First-principles data

trigonal GaIn$_5$N$_6$ (P3m1, trigonal), under uniaxial strain of +2.4% in the [0001] direction | SevenNet-0 (machine-learned potential) | E$_{strained}$ − E$_{unstrained}$ 4.745 meV per atom | σ$_{uniaxial}$ (tensile > 0) 4.214 GPa
Cd2SSe (Cm), +4.5% shear strain between [100] and [010] | PET-MAD-S 1.6 (machine-learned potential) | E$_{strained}$ − E$_{unstrained}$ 2.335 meV per atom | τ 0.597 GPa
trigonal C$_2$Si (P3m1, trigonal), (0001) plane strained biaxially by -3.6%, remaining dimensions unchanged | PBE | E$_{strained}$ − E$_{unstrained}$ 48.84 meV per atom | average in-plane normal stress (+ tensile, − compressive) -25.95 GPa
rock-salt VC, ε$_{biax}$ = +1% in the (001) plane | GFN1-xTB (tight binding) | E$_{strained}$ − E$_{unstrained}$ 3.188 meV per atom | average in-plane normal stress (+ tensile, − compressive) 4.290 GPa
trigonal ordered Mg$_{0.5}$Zn$_{0.5}$O (P3m1, trigonal), ε$_{biax}$ = +0.8% in the (0001) plane | rigid-ion Morse (force field) | E$_{strained}$ − E$_{unstrained}$ 0.664 meV per atom | average in-plane normal stress (+ tensile, − compressive) 1.099 GPa
ScTlS2 (P63/mmc), +2% biaxial strain in the (10-10) plane | PET-OMAD-S (machine-learned potential) | E$_{strained}$ − E$_{unstrained}$ 5.940 meV per atom | average in-plane normal stress (+ tensile, − compressive) 2.079 GPa
monoclinic ordered W$_{0.5}$Mo$_{0.5}$SSe (Pm, monoclinic), ε$_{biax}$ = +1% in the (001) plane | PET-OMAD-S+D3(BJ) (machine-learned potential) | E$_{strained}$ − E$_{unstrained}$ 3.004 meV per atom | average in-plane normal stress (+ tensile, − compressive) 2.693 GPa
tetragonal Ba$_3$GeO$_5$ (I4/mcm, tetragonal), ε$_{biax}$ = +0.5% in the (001) plane | PBE | E$_{strained}$ − E$_{unstrained}$ 0.193 meV per atom | average in-plane normal stress (+ tensile, − compressive) 0.424 GPa
monoclinic Mg$_2$ZnO$_3$ (C2/m, monoclinic), (001) plane strained biaxially by +1.5%, remaining dimensions unchanged | rigid-ion Morse (force field) | E$_{strained}$ − E$_{unstrained}$ 5.282 meV per atom | average in-plane normal stress (+ tensile, − compressive) 5.812 GPa
orthorhombic YHf$_2$Ta (Pmm2, orthorhombic), (001) plane strained biaxially by -2.4%, remaining dimensions unchanged | PET-OMat-S (machine-learned potential) | E$_{strained}$ − E$_{unstrained}$ 18.71 meV per atom | average in-plane normal stress (+ tensile, − compressive) -5.675 GPa
trigonal CdHgZnS$_3$ (P3m1, trigonal), shear strain of +2.25% between the [1$\bar{1}$00] and [11$\bar{2}$0] directions | PBEsol | E$_{strained}$ − E$_{unstrained}$ 0.822 meV per atom | τ 0.510 GPa
trigonal ordered In$_{0.5}$Ga$_{0.5}$P (P3m1, trigonal), ε$_{biax}$ = -1.5% in the (10$\bar{1}$0) plane | GFN1-xTB (tight binding) | E$_{strained}$ − E$_{unstrained}$ 4.391 meV per atom | average in-plane normal stress (+ tensile, − compressive) -1.980 GPa
CdCl2 (R-3m), +2% biaxial strain in the (0001) plane, other dimensions held | LDA | E$_{strained}$ − E$_{unstrained}$ 4.877 meV per atom | average in-plane normal stress (+ tensile, − compressive) 1.600 GPa
delafossite CuAlO2 (R-3m), +0.8% biaxial strain in the (0001) plane | PET-OMat-S (machine-learned potential) | E$_{strained}$ − E$_{unstrained}$ 1.281 meV per atom | average in-plane normal stress (+ tensile, − compressive) 2.460 GPa
monoclinic ordered Mg$_{0.5}$Zn$_{0.5}$SiN$_2$ (P2$_1$, monoclinic), under uniaxial strain of +0.8% in the [100] direction | PET-OMAD-S+D3(BJ) (machine-learned potential) | E$_{strained}$ − E$_{unstrained}$ 0.576 meV per atom | σ$_{uniaxial}$ (tensile > 0) 2.252 GPa
δ′-Ti2N (I41/amd), -0.75% biaxial strain in the (001) plane | PET-OMat-S (machine-learned potential) | E$_{strained}$ − E$_{unstrained}$ 2.132 meV per atom | average in-plane normal stress (+ tensile, − compressive) -3.612 GPa
tetragonal Sr$_2$AlTaO$_6$ (P4/mmm, tetragonal), ε$_{biax}$ = +0.75% in the (110) plane | PET-OMat-S (machine-learned potential) | E$_{strained}$ − E$_{unstrained}$ 1.392 meV per atom | average in-plane normal stress (+ tensile, − compressive) 2.388 GPa
tetragonal ordered Hf$_{0.25}$Zr$_{0.5}$Ti$_{0.25}$O$_2$ (I$\bar{4}$, tetragonal), under uniaxial strain of +2% in the [110] direction | PBEsol | E$_{strained}$ − E$_{unstrained}$ -0.199 meV per atom | σ$_{uniaxial}$ (tensile > 0) 0.166 GPa
cubic TiV$_2$ (Fd$\bar{3}$m, cubic), +1.5% [111] uniaxial strain, lateral dimensions fixed | PET-OMat-S (machine-learned potential) | E$_{strained}$ − E$_{unstrained}$ 1.298 meV per atom | σ$_{uniaxial}$ (tensile > 0) 1.766 GPa
cubic ordered Ba$_{0.5}$Sr$_{0.5}$TiO$_3$ (Fm$\bar{3}$m, cubic), (001) plane strained biaxially by -4.5%, remaining dimensions unchanged | rigid-ion Morse (force field) | E$_{strained}$ − E$_{unstrained}$ 68.14 meV per atom | average in-plane normal stress (+ tensile, − compressive) -22.09 GPa
α-quartz SiO$_2$, +3% [1$\bar{1}$00] uniaxial strain, lateral dimensions fixed | PET-OMAD-S (machine-learned potential) | E$_{strained}$ − E$_{unstrained}$ 2.858 meV per atom | σ$_{uniaxial}$ (tensile > 0) 2.429 GPa
ordered W$_{0.5}$Mo$_{0.5}$S$_2$, atomically thin sheet, in-plane uniaxial ε = +3%, ⊥ shortest lattice translation | LDA | E$_{strained}$ − E$_{unstrained}$ 10.79 meV per atom | uniaxial stress (tension positive) 3.957 N/m
FeB-type TiSi (Pnma, orthorhombic), ε$_{biax}$ = -0.8% in the (010) plane | PET-MAD-S 1.6 (machine-learned potential) | E$_{strained}$ − E$_{unstrained}$ 1.635 meV per atom | average in-plane normal stress (+ tensile, − compressive) -2.133 GPa
orthorhombic In$_3$PAsSb (Imm2, orthorhombic), ε$_{biax}$ = +1.5% in the (001) plane | PBE | E$_{strained}$ − E$_{unstrained}$ 2.455 meV per atom | average in-plane normal stress (+ tensile, − compressive) 0.949 GPa
tetragonal ordered Ba$_{0.5}$Sr$_{0.5}$HfO$_3$ (P4/mmm, tetragonal), ε$_{biax}$ = +1.6% in the (001) plane | PBE | E$_{strained}$ − E$_{unstrained}$ 7.951 meV per atom | average in-plane normal stress (+ tensile, − compressive) 5.419 GPa
monoclinic ordered Zr$_{0.25}$Ti$_{0.75}$O$_2$ (Cm, monoclinic), ε$_{biax}$ = -3% in the (010) plane | rigid-ion Morse (force field) | E$_{strained}$ − E$_{unstrained}$ 27.77 meV per atom | average in-plane normal stress (+ tensile, − compressive) -13.01 GPa
trigonal In$_6$N$_2$As$_3$Sb (P3m1, trigonal), under uniaxial strain of -1% in the [11$\bar{2}$0] direction | PET-OMat-S (machine-learned potential) | E$_{strained}$ − E$_{unstrained}$ 0.413 meV per atom | σ$_{uniaxial}$ (tensile > 0) -0.489 GPa
antifluorite Na$_2$O, ε$_{biax}$ = +1.6% in the (110) plane | PBE | E$_{strained}$ − E$_{unstrained}$ 2.316 meV per atom | average in-plane normal stress (+ tensile, − compressive) 1.460 GPa
monoclinic TiMo$_7$ (C2/m, monoclinic), under uniaxial strain of -3% in the [001] direction | PET-OMAD-S (machine-learned potential) | E$_{strained}$ − E$_{unstrained}$ 8.770 meV per atom | σ$_{uniaxial}$ (tensile > 0) -6.600 GPa
tetragonal ordered Al$_{0.25}$In$_{0.5}$Ga$_{0.25}$As (P$\bar{4}$2m, tetragonal), under uniaxial strain of -0.8% in the [001] direction | PBEsol | E$_{strained}$ − E$_{unstrained}$ 0.305 meV per atom | σ$_{uniaxial}$ (tensile > 0) -0.453 GPa
baddeleyite-type TiO$_2$ (P2$_1$/c, monoclinic), ε$_{biax}$ = -0.5% in the (010) plane | PBEsol | E$_{strained}$ − E$_{unstrained}$ 0.633 meV per atom | average in-plane normal stress (+ tensile, − compressive) -1.485 GPa
tetragonal ordered W$_{0.5}$Mo$_{0.5}$GeSi (P4mm, tetragonal), under uniaxial strain of -0.5% in the [110] direction | PET-OMat-S (machine-learned potential) | E$_{strained}$ − E$_{unstrained}$ 0.434 meV per atom | σ$_{uniaxial}$ (tensile > 0) -1.911 GPa